{"formula": "niobium diphosphide", "sg": "C2/m", "case": "-0.5% isotropic strain within the (001) plane", "xc": "PBEsol", "remark": "without LO-TO splitting", "highest zone-center phonon frequency [cm⁻¹]": 440}